Computed values

## (001)-oriented LaNbO₄ surface [I4₁/a, No. 88], 11.5-Å-thick slab
PBEsol results
surface energy: 0.73 J/m²

## C14 NbCr₂
r2SCAN results
density of states within about 0.4 eV of the Fermi level: 0.950 states/eV per atom

## In5Al3P4As4 [P1], Sn substituting for In (site 2 of 5), 1 in 10
r2SCAN results
remark: doubtful
substitution energy: 1.41 eV

## (110)-oriented ordered Mg₀.₂Zn₀.₈O surface [I4/mmm, No. 139], 4.3-Å-thick slab
r2SCAN results
surface energy: 0.88 J/m²

## ZrSiS [P4/nmm, No. 129], neutral B interstitial (Bᵢ), supercell of 24 atoms
LDA results
largest shift of a host atom: 0.088 Å

## (10-10)-oriented hcp Ru surface, 7.1-Å-thick slab
LDA results
remark: doubtful: it includes the strain energy of another functional's geometry
surface energy: 3.51 J/m²

## (110)-oriented TaWMo₂ surface [Fm-3m, No. 225], 6.8-Å-thick slab
PW91 results
remark: doubtful: it includes the strain energy of another functional's geometry
surface energy: 3.07 J/m²

## (100)-oriented LaRhGe₃ surface [I4mm, No. 107], 6.7-Å-thick slab
r2SCAN results
density of states within about 0.2 eV of the Fermi level: 0.326 states/eV per atom

## (11-20)-oriented Cd₃SSeTe surface [P3m1, No. 156], 8.8-Å-thick slab
HSE06 results
calculated smallest direct gap: 2.156 eV

## D023 HfAl₃ [I4/mmm, No. 139]
LDA results
density of states within about 0.4 eV of the Fermi level: 0.280 states/eV per atom

## beta-Nb2N [P-31m], neutral O interstitial, 27-atom cell, N-rich
vdW-DF-cx results
remark: doubtful: it includes the strain energy of another functional's geometry
formation energy: -1.64 eV

## (001)-oriented CuTaS₃ surface [Pnma, No. 62], 11.7-Å-thick slab
AM05 results
remark: doubtful: it includes the strain energy of another functional's geometry
surface energy: 0.14 J/m²

## PtSe₂, In substitutional on Pt (In(Pt)) in a sheet, 25% In substitution
r2SCAN results
work function: 5.81 eV

## WCrSi4 [Cmmm]
PBE results
density of states within about 0.2 eV of the Fermi level: 0.102 states/eV per atom

## (10-10)-oriented NbC surface [P6₃/mmc, No. 194], 5.4-Å-thick slab
PBEsol results
work function: 3.80 eV
measured: NbC (Fm-3m): work function 3.8 eV

## MgCr2O4 [Fd-3m], Mn substituting for Cr, 25% Mn
r2SCAN results
remark: not the ground state
lattice constant a: 8.379 Å
mean distance from the doped site to its 6 nearest neighbours: 2.027 Å
change in volume per atom: 0.733 %

## Zr₃CN₂ [P2₁/m, No. 11]
PET-OMat-S (machine-learned potential) results
bulk modulus: 230 GPa

## CrCoCu [Imm2], (010) surface, 8.7 Å film
PBE results
remark: doubtful
work function: 4.46 eV

## Al4Ga2NP2As3 [Cm]
r2SCAN+D3(BJ) results
electron effective mass: 0.15 electron masses

## RbAuSe [Cmcm], neutral Au-on-Se antisite, under +1.6% of biaxial strain in the (100) plane, 24-atom cell
SCAN results
remark: doubtful
net spin moment of the cell: 1 μB

## WRuO4 [Cmmm], (100) surface, 13.5 Å film
RPBE results
remark: doubtful: it includes the strain energy of another functional's geometry
surface energy: 0.93 J/m²

## (0001)-oriented hcp Ti surface, 11.5-Å-thick slab
PBEsol results
surface energy: 2.14 J/m²
measured: Ti (P63/mmc): mean surface energy 1.7 J/m²

## (11-20)-oriented PbSnSTe surface [R3m, No. 160], 8.6-Å-thick slab
SCAN results
electron affinity: 3.65 eV

## (110)-oriented CrTiN₂ surface [P4/mmm, No. 123], 8.3-Å-thick slab
PBEsol results
mean distance to the nearest neighbour: 2.015 Å
distance between the film's outermost nuclei: 6.323 Å
shortest distance between two atoms: 1.941 Å